At the r²SCAN+rVV10 level, the P21/c monoclinic phase of Hf0.5Zr0.5O2 with Sc dopants at 6.25% of cation sites and charge-neutralizing O vacancies at 1.56% of sites (in-plane lattice fixed to the polar phase's (001) plane at -2% biaxial strain, most stable orientation of this phase, one Hf15Zr15Sc2O63 special quasirandom structure) shows an ECN of Sc of 6.1, a mean interatomic distance from Sc to its bonded neighbors of 2.109 Å, an ECN of Hf of 6.6, a mean interatomic distance from Hf to its bonded neighbors of 2.106 Å, an ECN of Zr of 6.6 and a mean interatomic distance from Zr to its bonded neighbors of 2.118 Å. At the DD-PBE0 on r²SCAN geometries level, Na interstitial in a-Zn2SiO4 (E_F = E_CBM − E_g/2) (remark: not checked against measurements; a learned potential made the glass) shows a ground-state charge state of 1 e. At the r²SCAN with half a core hole level, an O atom (neighbours Ga at 1.85 Å (which has 4 O), Ga at 1.86 Å (5 O), In at 2.23 Å (6 O)) in amorphous InGaZnO_x (In/Ga/Zn molar ratio 1/2/1) (pristine, quenched model 1, 1 eV broadening, energies calibrated against the measured ZnO peak) (remark: such values missed their lab check; a learned potential made the glass) shows a leading-edge position of the O K-edge XAS at σ_abs = 0.25 Mb of 532.21 eV, an intensity-weighted mean energy of the O K-edge absorption (528–548 eV) of 538.91 eV, a 1st peak energy in O K-XANES (of 2 peaks) of 533.7 eV and an E_peak (O K-edge XAS, 2nd of 2 peaks) of 538.4 eV. At the RPBE on rescaled r²SCAN geometries level, O trapped at a vacancy of Ti in TiAl (P4/mmm) (O next to 2 Al and 3 Ti, including the vacancy's formation, O taken from O2 gas, removed Ti referred to the pure element) (remark: not checked against measurements; run without spin, though r2SCAN would give the crystal moments) shows a solution energy without ZPE correction of -1.68 eV and an E_sol incl. r2SCAN ZPE of -1.65 eV. At the HSE06 level, Zn_Si–Fe_i in diamond cubic Si (#227) (charge 0, spin 2, about Cs symmetry, nucleus: Si with 3 Si at 2.34 to 2.35 Å, 1 Zn at 2.43 Å and 1 Fe at 2.74 Å, 2.74 Å from the atom with the most spin) (remark: the isotropic part lacks core polarization) shows a smallest-magnitude principal value of the ²⁹Si hyperfine tensor of -12.4 MHz, a median-magnitude eigenvalue of A(²⁹Si) of -12.9 MHz and a largest-magnitude principal value of the ²⁹Si hyperfine tensor of -16.9 MHz. At the r²SCAN+rVV10//rev-vdW-DF2 level, the reaction Ti(N(CH3)2)4(g) + 2/3 Si3H8(g) → TiSi2(s) + 4 CH3NCH2(g) + 14/3 H2(g) (remark: this method missed its lab check, putting depositions too far uphill) shows a reaction energy from total electronic energies of 5.12 eV, a reaction Gibbs energy at 200 °C with all gaseous species at partial pressures of 1 bar of 0.10 eV, a reaction Gibbs energy at 300 °C with all gaseous species at partial pressures of 1 bar of -0.78 eV and a reaction Gibbs energy at 400 °C with all gaseous species at partial pressures of 1 bar of -1.67 eV. At the r²SCAN+rVV10 on rev-vdW-DF2 geometries level, an ordered monolayer of the carboxylic acid C11H5F17O2 (R-COOH → RCOO* + H*, R = 1H,1H,2H,2H-perfluorodecyl, H* on a surface anion) on clean monoclinic WO3(001) (areal density 3.69 nm⁻², 2-molecule supercell) (remark: this kind of calculation missed its lab check; such changes were mostly too negative; protons moved, so the layer isn't quite the equation's product) shows a work function change upon coating (vacuum level shift, no band bending) of -0.64 eV. According to r²SCAN ΔSCF on r²SCAN+rVV10 geometries, a surface Mo atom (bonded to H and 10 Mo, and to C of the adsorbate; level with the adsorbate-free surface's top heavy atom; one of 2 alike) beside the adsorbed product of the step NMe2* → MeN=CH2* + H* (earlier: NMe2 is adsorbed alone) on bare Mo(110) (coverage 0.89 per nm²) (remark: its lab check passed, but had no case like this; the product may have lower forms) has a BE(Mo 3d5/2) relative to the Fermi edge with single-line experimental calibration of 227.74 eV, an E_B(Mo 3d5/2) − E_B(substrate Mo 3d5/2) of -0.16 eV, a Mo 3d5/2 XPS shift due to initial-state effects, measured from the substrate's own peak of -0.02 eV and a final-state (screening) contribution to the Mo 3d5/2 binding energy shift from the substrate line of -0.14 eV. At the rev-vdW-DF2 level, the reaction TiF4* + AlCl2* → AlCl2F* + TiF3* on the Al-terminated Al3Ti(110) surface shows a breaking Ti-F bond distance at the TS of 2.70 Å, a forming F-Al bond distance at the TS of 2.08 Å, a modulus of the imaginary harmonic frequency of the transition structure on a rigid slab of 124 cm^-1, a net Bader charge of the adsorbate at the transition state of -2.61 e and a ZPE(TS) − ZPE(reactant state) of -0.02 eV. At the r²SCAN+rVV10 level, B-doped layered hexagonal AlN (12.5% of cation sites, layers held flat) (cell and ions relaxed to zero stress, single Al42B6N48 SQS cell) shows a volume per cation of 18.99 Å³ and a c-to-a ratio of 1.397. At the r²SCAN+rVV10 level, freestanding monolayer h-BN with B substituted at the N site (remark: depends on the cell's size; not checked against measurements) shows a formation energy when neutral (from α-B and N2 gas) of 7.26 eV, a formation energy of the neutral defect under B-rich conditions of 4.57 eV and a formation energy of the neutral defect under N-rich conditions of 9.95 eV. At the r2SCAN level, the (30-34) twin boundary in WC-type TaN (remark: not checked against measurements; a lower structure may exist) shows an interfacial energy of the grain boundary of 2.618 J/m^2 and a GB excess volume per unit area of 0.38 Å. According to r²SCAN-D4//PBE0-D3(BJ), the gas-phase reaction Ge(OiPr)4 → Ge(OH)(OiPr)3 + propene (remark: not checked against measurements) has a one-step enthalpy of the transition state relative to the reactants at 298 K of 222.5 kJ/mol. At the r2SCAN level, a Ga atom (bonded to 4 O; 2.26 Å from the defect) at interstitial H (charge -1; as a hydroxyl; nearest metals Ga at 2.3 Å, Ga at 2.4 Å, Zn at 2.4 Å, In at 2.6 Å and Zn at 2.7 Å) in amorphous InGaZnO4 (remark: not checked against measurements; a learned potential made the glass; it may ionize in a larger cell; metals trap two of the electrons, and in HSE06 such forms are almost never as stable as charge +1; includes a lasting rearrangement of the glass; without the cell's charged background, about 0.2 eV higher per unit of positive charge; with the core hole its sign may differ) shows an initial-state Ga 1s binding energy relative to the average for gallium in the defect-free film of 0.08 eV and an initial-state Ga 1s core-level binding energy shift relative to the same atom in the defect-free structure of 0.15 eV. At the LC-ωPBE-D3(BJ)/SMD//B3LYP-D4 level, the aqueous cleavage of the Si-C bond of Si(OH)F2-CH3 (a cluster model of a low-k organosilicate) by HF (3 further explicit waters, etchant at 1 mol/L, an alternative to the lowest path found, associative path) (remark: this method missed its lab check) shows a ΔG‡(25 °C, largest rise from reactants or any earlier minimum) of 147.8 kJ/mol. At the optB88-vdW//r²SCAN+rVV10 level, the reaction Hf(NEtMe)4 → C12H31HfN4* + H* (by C-H scission; Hf(NEtMe)4 = tetrakis(ethylmethylamido)hafnium) at a full inhibitor layer of bis(dimethylamino)dimethylsilane (bound by SiMe2(NMe2)2 → SiC4H12N* + C2H6N*; 1.3 per nm²) on bare tungsten(110) (1.48 nm² surface unit cell) (remark: not checked against measurements; an unconfirmed saddle) shows a ΔE‡ relative to the separated reactants of 0.78 eV, an activation barrier relative to the adsorbed state of 1.85 eV and a change in transition-state energy on inhibition, inhibited minus uninhibited, most favourable site on each surface of 3.50 eV. According to rev-vdW-DF2, an adsorbed acac layer on Co/Si-terminated CoSi2(110) (1.62 nm² cell, acac: acetylacetonate) (remark: not checked against measurements) has a ΔE_f per adsorbate at θ = 0.6 nm⁻² (ref. CH4(g), H2O(g), H2(g)) of 3.68 eV, a ΔE_f per adsorbate at θ = 1.2 nm⁻² (ref. CH4(g), H2O(g), H2(g)) of 3.64 eV, a ΔE_f per adsorbate at θ = 1.9 nm⁻² (ref. CH4(g), H2O(g), H2(g)) of 3.71 eV, a ΔE_f per adsorbate at θ = 2.5 nm⁻² (ref. CH4(g), H2O(g), H2(g)) of 3.85 eV, a ΔE_f per adsorbate at θ = 3.1 nm⁻² (ref. CH4(g), H2O(g), H2(g)) of 4.23 eV and a ΔE_f per adsorbate at θ = 3.7 nm⁻² (ref. CH4(g), H2O(g), H2(g)) of 4.51 eV. At the scalar-relativistic r²SCAN level, a single gas-phase pair of neutral Mn and Au atoms (lowest-energy electronic state found) shows an energy difference ΔE between the second-lowest and lowest electronic configurations found at a separation of 1.2 Å of 0.19 eV, an energy difference ΔE between the second-lowest and lowest electronic configurations found at a separation of 1.3 Å of 0.31 eV, an energy difference ΔE between the second-lowest and lowest electronic configurations found at a separation of 1.4 Å of 0.66 eV, an energy difference ΔE between the second-lowest and lowest electronic configurations found at a separation of 1.5 Å of 0.25 eV and an energy difference ΔE between the second-lowest and lowest electronic configurations found at a separation of 1.6 Å of 0.42 eV. At the r²SCAN + SOC level, ScPtP (Pnma) (r2SCAN structure, axes b < a < c) (remark: its Fermi surface is small, so slight doping could change this greatly) shows a ballistic conductance per unit area across the (001) plane of 0.0396 ×10¹⁵ S/m², a ballistic conductance per unit area across the (100) plane of 0.0397 ×10¹⁵ S/m², a ballistic conductance per unit area across the (010) plane of 0.0463 ×10¹⁵ S/m², a ballistic conductance per unit area across the (110) plane of 0.0451 ×10¹⁵ S/m², a ballistic conductance per unit area across the (101) plane of 0.0379 ×10¹⁵ S/m² and a ballistic conductance per unit area across the (011) plane of 0.0451 ×10¹⁵ S/m². At the r²SCAN + SOC + Boltzmann transport with a constant mean free path level, Y3Cu4Sn4 (#71) (relaxed using the r2SCAN functional, a the shortest axis and c the longest) (remark: not checked against measurements) shows a transverse orbital magnetoresistance Δρ/ρ at Bλ = 100 T nm (averaged over three axes) of 1.6 %, a transverse orbital magnetoresistance Δρ/ρ at Bλ = 1000 T nm (averaged over three axes) of 41 %, an orbital contribution to the longitudinal magnetoresistance at Bλ = 100 T nm, averaged over x, y and z of 0.47 % and an orbital contribution to the longitudinal magnetoresistance at Bλ = 1000 T nm, averaged over x, y and z of 10 %. According to RPBE, Ta4 cluster on Cu(100) (minimum-energy configuration found, non-reacted with the surface) (remark: the same calculation in r2SCAN+rVV10 missed its lab check) has a binding energy per atom relative to isolated adatoms (positive = bound) of 1.87 eV, a single-atom removal energy, referenced to an isolated adatom on the surface of 2.76 eV, an E_form per atom (vs. bulk metal) of 1.79 eV, an energy released per atom on forming the adsorbed cluster from free gas-phase atoms (positive if exothermic) of 5.69 eV and a reaction energy for dissociation into adsorbed fragments of 2 and 2 atoms of 3.00 eV. According to RPBE//rev-vdW-DF2, SiH2Cl2 adsorbed on Si-terminated NbSi2(10-12) precovered with 5.2 I per nm² (1.53 nm² cell) (remark: the same calculation in rev-vdW-DF2 missed its lab check on clean surfaces; the surface itself rearranges; an adsorbed state may be short-lived; it binds differently on the clean surface) has a change in adsorbate binding energy from the clean surface (positive = weakened, negative = strengthened) of 0.32 eV. At the r2SCAN level, Na_Mg–V_Mg in rock-salt MgO (minimum-energy configuration at every charge state) (remark: not checked against measurements) shows a relaxation volume ΔV_rel of the +1 charge state, Fermi energy at the valence band edge of 6.1 Å³ and an Ω_rel for q = +1 with E_F at the conduction-band minimum of 15.9 Å³. According to r²SCAN+rVV10, P21/c Hf0.5Zr0.5O2 (in-plane lattice fixed to the polar phase's (011) plane at -2% biaxial strain, most stable orientation of this phase, one Hf16Zr16O64 special quasirandom structure) has an ECN of Hf of 6.5, a mean interatomic distance from Hf to its bonded neighbors of 2.128 Å, an ECN of Zr of 6.5, a mean interatomic distance from Zr to its bonded neighbors of 2.141 Å, an ECN of O of 3.3 and a mean interatomic distance from O to its bonded neighbors of 2.137 Å. According to HSE06, H_O (one H on an O site) in amorphous In-Ga-Zn oxide with In:Ga:Zn = 2:3:1 (3-site average, local environment 2 In + 2 Ga) (remark: a learned potential made the glass; not checked against measurements) has a vacancy-filling energy per H relative to H2 gas, with charge 0 empty and +1 filled and the Fermi energy at the conduction-band minimum (negative if favorable) of -0.32 eV and a vacancy-filling energy per H relative to H2 gas, with charge +2 empty and +1 filled and the Fermi energy at the conduction-band minimum (negative if favorable) of -0.55 eV. At the r²SCAN-D4//PBE0-D3(BJ) level, the gas-phase reaction AsH2(NMe2) → AsH + HNMe2 (remark: not checked against measurements) shows a reaction enthalpy at 298 K of 125.5 kJ/mol. According to a collision-limit estimate on ωB97M(2)//PBE0-D3(BJ), the gas-phase reaction LaCl2(NMe2) → LaCl2 + NMe2 (remark: not checked against measurements) has a log₁₀ of the upper-bound high-pressure-limit rate coefficient in s⁻¹ at 200 °C of -21.7, a log₁₀ of the upper-bound high-pressure-limit rate coefficient in s⁻¹ at 300 °C of -14.6 and a log₁₀ of the upper-bound high-pressure-limit rate coefficient in s⁻¹ at 400 °C of -9.6. According to ωB97M-V/SMD//B3LYP-D4, the aqueous cleavage of the Si-O bond of Si(OH)3-OB(OH)2 (a cluster model of borosilicate glass) by HF2⁻ (3 further explicit waters, etchant at 1 mol/L, associative path) (remark: this method missed its lab check; the change with temperature is unreliable) has a ΔG‡(80 °C, largest rise from reactants or any earlier minimum) of 47.0 kJ/mol and a log10(k_Eyring/s⁻¹) per bond at 80 °C with 1 mol/L etchant of 5.9. At the r2SCAN level, an O atom (bonded to 1 In and 3 Zn; 3.41 Å from the defect) at an O vacancy holding one H (charge +1; as H on metal; the missing O was bonded to 2 Ga and 2 Zn; nearest metals Ga at 1.9 Å, Zn at 2.1 Å, Zn at 2.5 Å, Ga at 3.0 Å and Zn at 3.1 Å) in amorphous InGaZnO_x (In/Ga/Zn molar ratio 1/3/6) (remark: not checked against measurements; a learned potential made the glass; without the cell's charged background, about 0.2 eV higher per unit of positive charge; with the core hole its sign may differ) shows an initial-state O 1s binding energy relative to the average for oxygen in the defect-free film of -0.38 eV and an initial-state O 1s core-level binding energy shift relative to the same atom in the defect-free structure of -0.16 eV. At the PBE0-D3(BJ) level, gaseous GeMe3(dmae) (dmae: 2-dimethylaminoethoxo) shows a Ge-C internuclear separation (center-ligand) of 1.943 Å, a Ge-O internuclear separation (center-ligand) of 1.795 Å, a Ge-N internuclear separation (center-ligand) of 3.388 Å, a central Ge atomic charge from intrinsic atomic orbitals of 1.21 e and a QTAIM charge on the central Ge of 1.83 e. At the r²SCAN ΔSCF on r²SCAN+rVV10 geometries level, a C atom (bonded to O and 2 C, and to Ir of the surface; C-O 1.40 Å, C-C 1.49 to 1.51 Å, C-surface Ir 2.18 Å) of intact adsorbed acetylacetone (enol) on clean (111) surface of iridium (coverage 0.98 × 10¹⁴ cm⁻²) (remark: not checked against measurements) shows a core-level C 1s binding-energy shift (relative to C bonded to O and 2 C in gaseous Hacac, 1.25, 1.43 and 1.50 Å from its heavy neighbours, after adding the adsorbate-free surface's work function) of -2.19 eV, an initial-state part of the C 1s shift (relative to C bonded to O and 2 C in gaseous Hacac, 1.25, 1.43 and 1.50 Å from its heavy neighbours, after adding the adsorbate-free surface's work function) of 1.06 eV and a final-state (screening) part of the C 1s shift (relative to C bonded to O and 2 C in gaseous Hacac, 1.25, 1.43 and 1.50 Å from its heavy neighbours, after adding the adsorbate-free surface's work function) of -3.25 eV. According to r2SCAN, a free-standing (100) nanofilm (thickness 1.14 nm) of Rh (#225) (6 atomic layers thick, top surface covered by an ordered fluorine overlayer at 6.9 atoms nm⁻², T = 300 K, current ∥ [001]) (remark: not checked against measurements) has a ballistic electrical conductance per unit width with a rigid -0.2 eV shift of the Fermi level of 22.1 G₀/nm, a ballistic electrical conductance per unit width with a rigid -0.1 eV shift of the Fermi level of 21.1 G₀/nm, a ballistic electrical conductance per unit width with a rigid +0.1 eV shift of the Fermi level of 20.2 G₀/nm and a ballistic electrical conductance per unit width with a rigid +0.2 eV shift of the Fermi level of 19.9 G₀/nm.